Sc8Te (P-62m), (10-10) facet, thickness t = 14.5 Å
functional: vdW-DF2
calculated band gap: 0.00 eV

In2AuCoSb2 (R-3m)
functional: HSE06
calculated band gap: 0.00 eV

Y3NiAl3Ge2 (P-62m), (10-10) facet, thickness t = 11.9 Å
functional: HSE06
calculated band gap: 0.00 eV

SrCuGe (P-6m2), (11-20) facet, thickness t = 12.5 Å
functional: WC
calculated band gap: 0.00 eV

MgZn2SnSe4 (I-42m)
functional: DSH
calculated band gap: 1.60 eV

AgCu2Al (P4mm), (110) facet, thickness t = 6.5 Å
functional: HSE06
calculated band gap: 0.00 eV

ScCu5 (F-43m)
functional: HSE06
calculated band gap: 0.00 eV

FeCoPtNi (I-4m2), (100) facet, thickness t = 7.3 Å
functional: HSE06
calculated band gap: 0.00 eV